DFT results

When a Ga atom (bonded to 4 O; 2.51 Å from the defect) at interstitial H (charge -1; as a hydroxyl; nearest metals Zn at 2.4 Å, Zn at 2.5 Å, Ga at 2.5 Å, Ga at 2.5 Å and In at 2.8 Å) in amorphous InGaZnO4 is calculated with HSE06 on r2SCAN geometries (remark: such values missed their lab check; a learned potential made the glass; metals trap two of the electrons, and in HSE06 such forms are almost never as stable as charge +1), the quadrupole coupling C_Q of ⁷¹Ga is 12.6 MHz.